Compound & Space group & System & Theory & Remark & Result \\
\hline
tetragonal MgAg2SiS4 & I-42m, tetragonal & - & PET-MAD-S 1.6+D3(BJ) (machine-learned potential) & - & G_VRH 14.66 GPa; VRH-averaged elastic modulus E 40.80 GPa; C11 74.18 GPa; C12 56.96 GPa; C13 54.20 GPa; C33 85.29 GPa \\
AgCu2 & - & (11-20)-oriented film, slab thickness ca. 8 Å, Miller indices {211} in the underlying cubic lattice, Al substitution at the outermost Ag positions & r²SCAN & doubtful & work function Φ 4.42 eV \\
monoclinic Sc5Ga2N7 & C2/m, monoclinic & neutral V_Ga center, 42-atom supercell, referenced to the pure elements & HSE06 & doubtful: it includes the strain energy of another functional's geometry & formation energy 6.75 eV \\
tetragonal Ag4Cu3 & I4mm, tetragonal & (100) face, 7.1 Å slab & HSE06 & doubtful & DOS within ~0.2 eV of EF 0.235 states/eV per atom \\
Sr2Si2S5O & I4/mmm & - & SevenNet-l3i5 (machine-learned potential) & - & Debye temperature ΘD from the average sound velocity 406.9 K \\
tetragonal Mg2Ag2In & P4/mbm, tetragonal & Zn_In center, site fraction 1/6 & GGA-PBEsol & doubtful & DOS within ~0.4 eV of EF 0.265 states/eV per atom \\
Tm & - & (001)-oriented film, about 8 Å thick, with zirconium in place of the outermost thulium & HSE03 & doubtful & DOS within ~0.2 eV of EF 1.409 states/eV per atom; spin polarization near the Fermi level -50.43 % \\
orthorhombic GaAlS3 & Pnma, orthorhombic & neutral V_Al center, 40-site supercell & HSE06 & doubtful: the cell, or its vacuum, may be too small for this result & calculated maximum bandgap in the neighbourhood of the Fermi energy 3.088 eV; calculated occupied-unoccupied gap 0.178 eV; total spin magnetic moment of the cell 1 μB; highest spin moment of any atom 0.192 μB \\
rhombohedral AgF2H & R-3m, rhombohedral & neutral V_Ag center, 32-atom supercell, referenced to the pure elements & GGA-PBEsol & - & formation energy 0.19 eV \\
orthorhombic Lu3ScIn2F14 & Imm2, orthorhombic & - & r²SCAN & - & median optical transition energy 9.643 eV; ΔE_mix vs. Cmmm Sc2InF7 and Cmmm Lu2InF7 2.788 meV atom⁻¹ \\
Nb3W4Mo4 & - & (100)-oriented film, slab thickness of about 14 Å, indexed in the ordered cell, W atoms nearest the surface replaced with Co & GGA-PBEsol & - & DOS within ~0.2 eV of EF 0.990 states/eV per atom; spin polarization near the Fermi level -16.86 %; highest spin moment of any atom 1.075 μB \\
triclinic TaW3S3Se5 & P1, triclinic & Re_W center (next to 1 S and 5 Se), site fraction 1/6 & LDA & doubtful: it includes the strain energy of another functional's geometry & substitution energy 0.84 eV \\